DFT (r2SCAN) run on LuFeNS (P4/mmm) (remark: not the ground state) finished: magnetic moment = 0.98 μB per atom
DFT (PBEsol) run on Y2Mn3CoSi4 (P-4m2) finished: magnetic moment = 0.50 μB per atom
BEEF-vdW run on orthorhombic Mn1 Ni4 Pd3 (No. 71), same cell size and shape as MnPd3Cu4 finished: magnetic moment = 0.96 μB per atom
DFT (PBEsol) run on tetragonal rutile vanadium(IV) oxide, +1.5% uniaxial deformation along [110], cell otherwise fixed finished: magnetic moment = 0.33 μB per atom
OFR2 run on Zr3Fe8Zn (R3m), spins ferromagnetic finished: magnetic moment = 1.00 μB per atom
MGGAC run on trigonal Hf3 S2 Se6 V1 (No. 156) finished: magnetic moment = 0.09 μB per atom
hybrid DFT (HSE06) run on tetragonal Bi1 Fr1 Mn1 (No. 129), same cell size and shape as FrMnSb finished: magnetic moment = 0.00 μB per atom
WC run on CuBi2PtO6 (R3) finished: magnetic moment = 0.08 μB per atom
r²SCAN+rVV10 run on trigonal Ba2 Fe3 O9 Sr1 (No. 164), +2.25% shear, axes [11-20] and [1-100] finished: magnetic moment = 0.80 μB per atom
DFT (PBEsol) run on tetragonal Co5 Ni2 Pt1 (No. 139) finished: magnetic moment = 1.27 μB per atom
hybrid DFT (HSE06) run on monoclinic Fe1 O6 Ru1 Sr2 (No. 12), [100] axis strained uniaxially by -1% (remark: doubtful: two programs disagree under PBEsol) finished: magnetic moment = 0.80 μB per atom
WC run on B2 CoFe (Pm-3m), +0.8% uniaxial strain along [001] finished: magnetic moment = 2.23 μB per atom; vs measured: unstrained CoFe (Pm-3m): saturation moment per atom = 2.4 μB (nearly complete atomic order)
PBEsol+U+SOC run on half-Heusler TbPtBi finished: magnetic moment = 1.99 μB per atom
DFT-LDA run on monoclinic Mn6 S4 Se1 Te1 (No. 8), same cell size and shape as Cd6S4SeTe finished: magnetic moment = 2.49 μB per atom
AM05 run on MnFeNi4Ga2 (P4/mmm), +1% uniaxial strain along [001] finished: magnetic moment = 0.95 μB per atom
PBEsol+SOC run on hexagonal gadolinium(III) hydride (No. 194), under biaxial strain of +2% in the (0001) plane finished: magnetic moment = 1.74 μB per atom
AM05 run on rhombohedral manganese metagermanate (No. 155) (remark: not the ground state) finished: magnetic moment = 1.00 μB per atom
DFT (r2SCAN) run on cubic Ba2 Fe1 Ru1 S6 (No. 225) finished: magnetic moment = 0.79 μB per atom
r²SCAN+rVV10 run on orthorhombic Mn4 O9 P2 (No. 62) finished: magnetic moment = 1.33 μB per atom
DFT-LDA run on tetragonal Cl1 Co1 I1 O2 Sr2 (No. 107) finished: magnetic moment = 0.34 μB per atom
OFR2 run on orthorhombic Mn3 N1 P1 (No. 63), antiferromagnetic order between adjacent (100) planes finished: magnetic moment = 0.00 μB per atom
DFT (PBEsol) run on tetragonal Cr2 Ge2 Sc1 (No. 139), -1.5% equibiaxial strain in (001), other strain components zero finished: magnetic moment = 0.00 μB per atom
DFT (r2SCAN) run on triclinic Ca2 La1 O6 Ru1 (No. 2) finished: magnetic moment = 0.30 μB per atom
DFT-LDA run on rhombohedral Cr3 Mn1 Se8 (No. 166) finished: magnetic moment = 0.79 μB per atom